DFT results

Be and Zr co-doped wurtzite AlN (4.17% and 4.17% of cation sites, respectively), zero stress, one Al₄₄Be₂Zr₂N₄₈ special quasirandom structure (SQS); r²SCAN+rVV10; basal-plane static dielectric constant at fixed strain 8.33; static dielectric tensor component ε_33 at fixed strain 10.07
gaseous GaBr3(NCMe), name: (acetonitrile)tribromogallium; ωB97M-V//ωB97X-D3(BJ) (remark: not checked against measurements); vertical ionization energy 9.85 eV; IE_ad 9.14 eV; EA_ad (anion is a loosely bound fragment complex) 1.70 eV; vertical detachment energy (VDE) of the anion as a loosely bound fragment complex 3.68 eV
a-InGaZnO₄ obtained at a quenching rate of 3 K ps⁻¹, O atom (neighbours Ga at 1.83 Å (which has 3 O), Zn at 1.99 Å (4 O), In at 2.11 Å (5 O); 2.91 Å from the defect) at an O vacancy (charge +1; the missing O was bonded to 1 In, 1 Ga and 2 Zn; nearest metals Ga at 1.9 Å, Zn at 2.0 Å, Zn at 2.3 Å, In at 2.5 Å and Zn at 3.0 Å); LAK on r²SCAN geometries (remark: not checked against measurements; a learned potential made the glass; this form is never the stable one in HSE06); ¹⁷O isotropic hyperfine coupling constant -64.3 MHz; ¹⁷O hyperfine principal value (smallest in magnitude) -50.9 MHz; intermediate-magnitude principal component of the oxygen-17 hyperfine interaction -51.2 MHz; ¹⁷O hyperfine principal value (largest in magnitude) -90.7 MHz
reaction Si3H8* → SiH3SiH2* + SiH3* on Si-terminated C54-TiSi2(111) precovered with 10.3 Cl per nm², A = 1.36 nm²; optB88-vdW//rev-vdW-DF2 (remark: the same calculation in rev-vdW-DF2 missed its lab check on clean surfaces' barriers; the surface itself rearranges; the layer rearranges into a lower form than its reference; an adsorbed state may be short-lived; it may split as it lands; the layer has a lower arrangement that the search missed; the saddle has no imaginary mode on a rigid slab; counts from the reactant's rearranged layer; the top may be too high, as its layer is in a higher form than the reactant's; may include a further rebuilding of the surface); activation energy from the adsorbed reactant 2.36 eV
clean NiSi(010) surface (indexed in Pnma with b as the shortest axis), surface Si atom (bonded to 4 Ni and Si, and to S of the adsorbate; level with the adsorbate-free surface's top heavy atom) beside intact adsorbed SOCl2, surface concentration Γ = 0.89 nm⁻²; r²SCAN+rVV10 (remark: the thin slab distorts; the surface is metastable, as it has a lower form; at best metastable, as a reacted form is lower); d_min(Si–Ni) 2.30 Å; largest bond length d(Si–Ni) 2.39 Å; bonded Si–Si distance 2.52 Å; Si–S bond length to the adsorbate 2.52 Å
α-cristobalite SiO2(101) with 4.9 NH2 per nm², reaction N-H* + AlMe3 → N-AlMe2* + CH4 (first ligand exchange), 1.63 nm² cell; rev-vdW-DF2//r²SCAN+rVV10 (remark: not checked against measurements; the surface is metastable, as it has a lower form); E(pre-reaction complex) − E(surface) − E(gas-phase reactant) -1.41 eV; E(separated products) − E(separated reactants) -1.44 eV; reaction energy from separated reactants to separated products at the most favorable site found -2.02 eV; ΔE (separated reactants → adsorbed products, before desorption) -1.64 eV; desorption energy E_des of the gaseous product 0.20 eV
ZrCl4 adsorbed on aminated monoclinic HfO2(001), with 3.8 bridging NH2 and 3.8 bridging OH per nm², coverage 0.95 per nm², intact; ωB97M-V//r²SCAN+rVV10 (remark: not checked against measurements; the surface is metastable, as it has a lower form); energy of adsorption, negative when adsorption is favorable -2.58 eV
Cu on Hf's site in free-standing monolayer 1T-HfS2; DFT-HSE06 (remark: such values missed their lab check); E(-1/-2) - E_VBM 1.39 eV; E_CBM - E(-1/-2) 0.79 eV; absolute (-1/-2) transition level (vacuum level = 0) -5.67 eV
clean tungsten (110) surface, reaction SiMe2Cl2 → SiC2H6* + Cl* + Cl* (SiMe2Cl2 = dichlorodimethylsilane), at a gas pressure of 10 Pa, in a 1.13 nm² simulation cell; transition-state theory on rev-vdW-DF2//r²SCAN+rVV10 (remark: this method missed its lab check on sticking probabilities; with estimated vibrations); log10 of the net turnover frequency in s⁻¹ at 150 °C, neglecting competing reactions 2.7; log10 of the net turnover frequency in s⁻¹ at 250 °C, neglecting competing reactions 2.2; log10 of the net turnover frequency in s⁻¹ at 350 °C, neglecting competing reactions 1.8; log10 of the net turnover frequency in s⁻¹ at 450 °C, neglecting competing reactions 1.6
Ru(0001) with a quarter monolayer of atomic oxygen adsorbed at hcp hollows in a (2×2) arrangement, N atom (bonded to 2 C and Hf; one of 2 alike) of intact adsorbed HfCp(NMe2)3, surface concentration Γ = 0.99 nm⁻²; RPBE ΔSCF on r²SCAN+rVV10 geometries (remark: its lab check passed, but had no case like this; the hole is probably overscreened in this small cell); N 1s core-electron binding energy (CEBE) from E_F on a scale anchored to one measured line 397.74 eV
diamond cubic Si (Fd3̄m), Al-Co pair (Al_Si–Coᵢ), charge 0, spin 1, about C3v symmetry, nucleus: Si with 4 Si at 2.35 to 2.36 Å, 4.48 Å from the atom with the most spin, mean of 6 alike; DD-PBE0 on HSE06 geometries; N↑ − N↓ in the atom's Voronoi cell 0.011 electrons
an isolated pair of neutral K and Cd atoms, lowest electronic state found, relative to the separate atoms; scalar-relativistic LDA (remark: not checked against measurements); pair interaction energy at an interatomic distance of 2 Å 4.197 eV; pair interaction energy at an interatomic distance of 2.2 Å 2.325 eV; pair interaction energy at an interatomic distance of 2.4 Å 1.207 eV; pair interaction energy at an interatomic distance of 2.6 Å 0.545 eV; pair interaction energy at an interatomic distance of 2.8 Å 0.157 eV; pair interaction energy at an interatomic distance of 3 Å -0.060 eV
SiHCl₂(ads) on (Co,Si)-terminated CoSi(100) with Cl preadsorbed at 8.5 nm⁻², A = 1.17 nm²; optB88-vdW//rev-vdW-DF2 (remark: the same calculation in rev-vdW-DF2 missed its lab check on clean surfaces; the surface itself rearranges; the layer rearranges into a higher form than its reference, and a lower one may exist); E_f [HCl(g)/SiH₄(g)/H₂(g) reference] -0.77 eV; ΔE_ads relative to the clean surface (positive = weaker adsorption) 2.22 eV
Zn (single atom) / free-standing pristine 1L 1T-HfS₂; r²SCAN+rVV10 (remark: this method missed its lab check); −ΔE_ads at the most stable site, relative to the free atom 0.18 eV; energy at the most stable site relative to bulk Zn 1.51 eV
gas-phase reaction e + Pd(PF₃) → Pd⁺ + PF₃ + 2e; PBE0-D3(BJ)//ωB97X-D3(BJ) (remark: not checked against measurements); minimum energy thermochemically required for the reaction at 0 K 10.32 eV
WF⁻ + H dissociation channel of electron attachment to an isolated WHF molecule; r²SCAN-D4//ωB97X-D3(BJ) (remark: not checked against measurements); minimum energy thermochemically required for the reaction at 0 K 2.08 eV
gaseous Co(MeCp), name: (methylcyclopentadienyl)cobalt; CCSD(T)//ωB97X-D3(BJ) (remark: not checked against measurements); EA (vertical) 0.86 eV; adiabatic electron affinity EA_ad 0.82 eV; VDE of the anion 0.94 eV
isolated neutral Ne–Cr atom pair, lowest-energy spin-unrestricted solution found; scalar-relativistic Hartree-Fock (remark: unlike r2SCAN's); net number of unpaired spins at a separation of 0.5 Å 2; net number of unpaired spins at a separation of 0.6 Å 2; net number of unpaired spins at a separation of 0.7 Å 2; net number of unpaired spins at a separation of 1.6 Å 4
gaseous AlBr2⁺, singlet, cation of: aluminium dibromide; ωB97X-D3(BJ); ω_1 (harmonic, 4 modes in ascending order) 117 cm⁻¹; ω_2 (harmonic, 4 modes in ascending order) 120 cm⁻¹; ω_3 (harmonic, 4 modes in ascending order) 267 cm⁻¹; ω_4 (harmonic, 4 modes in ascending order) 694 cm⁻¹
the gas-phase reaction Se(NEt2)2 + H2O → Se(NEt2)(OH) + HNEt2; PBE0-D3(BJ) (remark: not checked against measurements; the barrier from the reactants' complex may be much higher); one-step enthalpic barrier at 298 K, measured from the isolated reactants 110.4 kJ mol⁻¹; entropy of activation at 298 K and 1 bar (elementary step, from separated reactants) -154 J/(mol K)
gaseous AlMe2(NH2), name: amidodimethylaluminium; PBE0-D3(BJ)//ωB97X-D3(BJ) (remark: not checked against measurements); IE_ad 8.77 eV
(110) face of rhodium with one boron atom incorporated substitutionally in its first atomic layer, B moves off-site on relaxation; rev-vdW-DF2; B height above the topmost atoms of the clean surface -0.68 Å; B off-centering distance 1.03 Å; nearest B–Rh separation 2.05 Å; Bader effective charge of B 0.24 e; maximum host-atom displacement 0.07 Å
AlN in the B4 (wurtzite) structure, (0001) layer under equibiaxial strain of -3%, domain-wall-free polarity inversion through the h-BN-like layered structure; RPA@r²SCAN on r²SCAN+rVV10 geometries (remark: not checked against measurements); polarization reversal barrier 699.9 meV per formula unit
polar o-Hf₀.₅Zr₀.₅O₂ co-doped on the cation sublattice with Lu (6.25%) and Ta (6.25%), stress-free, single Hf₁₄Zr₁₄Lu₂Ta₂O₆₄ special quasirandom structure, collective polarization reversal through the Pbcm intermediate with oxygen crossing the cation planes; r²SCAN+rVV10; volume per cation site (TS) 32.72 Å^3; calculated band gap E_g (at the transition state) 4.16 eV
the first transition state in the aqueous cleavage of the Si-H bond of SiH-H on an edge of a ten-atom cage cut from silicon and capped with H, as on a (100) face (a cluster model of silicon) by F⁻, 3 further explicit waters, etchant at 1 mol/L, associative path; at this point: Si-F forms; ωB97M-V/SMD//B3LYP-D4; Wiberg bond index of the Si–H bond to the leaving group 0.93; IAO charge on the central Si atom 0.42 e; IAO atomic charge on the departing H atom -0.13 e; WBI(Si–F, forming) 0.16
amorphous Al₂O₃ film surface with an areal OH density of 7.2/nm², reaction O-H* + AlMe3 → O-AlMe2* + CH4 (AlMe3 = trimethylaluminium) at a full inhibitor layer of acetic acid (bound by AcOH + OH* → C2H3O2* + H2O; 5.4 per nm²), at a gas pressure of 10 Pa, in a 1.11 nm² simulation cell; transition-state theory on optB88-vdW//r²SCAN+rVV10 (remark: not checked against measurements; from a constrained structure, not a true saddle; one patch of a glass that a learned potential made; the reference layer relaxed to a lower form; the slab has a lower form; with estimated vibrations); log10 of the net turnover frequency in s⁻¹ at 150 °C, neglecting competing reactions -2.2; log10 of the net turnover frequency in s⁻¹ at 250 °C, neglecting competing reactions -1.5; log10 of the net turnover frequency in s⁻¹ at 350 °C, neglecting competing reactions -1.5
amorphous In2O3, O atom (bonded to 4 In at 2.10 to 2.22 Å), defect-free, quenched sample 3; LAK on r²SCAN geometries (remark: such values missed their lab check; a learned potential made the glass); ¹⁷O quadrupolar coupling constant C_Q 1.86 MHz
adsorbate-free Cu(111), Hf atom (bonded to 4 Br, and to 3 Cu of the surface) of intact adsorbed HfBr4, surface concentration Γ = 1.14 nm⁻²; r²SCAN on r²SCAN+rVV10 geometries; Bader atomic charge q(Hf) in the electronic ground state 1.95 e; net Bader charge of the core-ionized hafnium atom, core-hole charge included 1.56 e; change in adsorbate Bader electron population from the ground state to the core-hole state (overestimates electron transfer) 1.16
rutile TiO₂/SnO₂ (001) superlattice, layers alternately 2 and 1 cation planes thick, stress-free, space group P21/c, a ≤ b in the ideal rutile setting, mechanically clamped single-domain response at 0 K; r²SCAN+rVV10 with PBEsol's Born charges and ε∞ (remark: this method missed its lab check; the rutile cell can't hold a distortion that may lower it; undoped rutile TiO2 comes out much too soft); dielectric constant perpendicular to the layers from a finite difference between ±1 MV/cm 46.5; out-of-plane ΔP at E = 1 MV/cm 4.03 μC/cm2; energy storage density at 1 MV/cm perpendicular to the layers 2.01 J/cm³
B and Y co-doped wurtzite AlN (12.5% and 12.5% of cation sites, respectively), zero stress, one Al₃₆B₆Y₆N₄₈ special quasirandom structure (SQS); DFT-PBEsol (remark: the same calculation in r2SCAN+rVV10 missed its lab check); high-frequency dielectric constant perpendicular to the c axis 5.18; ion-clamped dielectric constant parallel to c 5.30
one Mg atom on free-standing pristine monolayer 1T-PtSe2; HSE06+rVV10 on r²SCAN+rVV10 geometries (remark: the same calculation in r2SCAN+rVV10 missed its lab check; may not be converged); −ΔE_ads at the most stable site, relative to the free atom 1.57 eV; energy at the penetration transition state, referenced to the free atom 0.20 eV
β-N₄Si₃, Sb-for-N substitution (Sb_N), charge -2, on the N site with 3 Si at 1.73 to 1.74 Å, atom: Sb with 5 Si at 2.37 to 2.99 Å and 4 N at 2.71 to 2.99 Å, part of the defect; r²SCAN ΔSCF (remark: such values missed their lab check, which had only other elements); Sb 3d core-level binding energy shift relative to substitutional Sb on the Si site in charge state +1 -5.77 eV; initial-state component of the Sb 3d XPS chemical shift, referenced to antimony substituting for silicon in the +1 charge state -5.15 eV; final-state screening term in ΔE_B(Sb 3d) relative to Sb_Si(q = +1) -0.62 eV